Calculations on an O vacancy with added 2 F (charge 0; 1.4 Å into the amorphous InGa3Zn2O8 from the interface; nearest its centre are F at 1.1 Å, F at 1.5 Å and Ga at 2.0 Å) in a stack of amorphous HfO2 on amorphous InGa3Zn2O8 with PBEsol on HSE06 geometries (remark: atoms' shifts narrowly missed their lab check; one small model of the interface; includes a wider rearrangement of the stack) yield an initial-state ΔBE(O 1s) due to the defect (single atom, highest ΔBE of 3 site types 3.4 Å from defect center) of 0.10 eV, an initial-state Zn 2p binding energy shift due to the defect, for a single atom 3.4 Å from the defect centre of 0.19 eV, an initial-state O 1s binding energy shift due to the defect, for a single atom 3.6 Å from the defect centre of 0.04 eV, an initial-state O 1s binding energy shift due to the defect, for a single atom 3.9 Å from the defect centre of -0.17 eV, an initial-state O 1s binding energy shift due to the defect, for a single atom 4.0 Å from the defect centre of -0.15 eV and an initial-state O 1s binding energy shift due to the defect, for a single atom 4.1 Å from the defect centre of 0.03 eV.